Computed values

adlayer of RuCp on Ru(0001), slab area 1.59 × 10⁻¹⁴ cm² per cell by RPBE//rev-vdW-DF2 (remark: not checked against measurements) → E_f per adsorbate at 0.6 nm⁻² (average, referenced to Ru(s), CH4(g) and H2(g)) 6.16 eV, E_f per adsorbate at 1.3 nm⁻² (average, referenced to Ru(s), CH4(g) and H2(g)) 6.22 eV, E_f per adsorbate at 1.9 nm⁻² (average, referenced to Ru(s), CH4(g) and H2(g)) 6.46 eV, E_f per adsorbate at 2.5 nm⁻² (average, referenced to Ru(s), CH4(g) and H2(g)) 6.44 eV, E_f per adsorbate at 3.1 nm⁻² (average, referenced to Ru(s), CH4(g) and H2(g)) 6.71 eV, E_f per adsorbate at 3.8 nm⁻² (average, referenced to Ru(s), CH4(g) and H2(g)) 6.88 eV